First-principles data

formula  case  method  nearest-neighbour Li–N distance, charge state +1 [angstrom]  off-center displacement of Li (charge state +1) [angstrom]
β-Si$_3$N$_4$  Li at the Si position ($\mathrm{Li_{Si}}$)  DD-RSH-CAM  1.88  0.02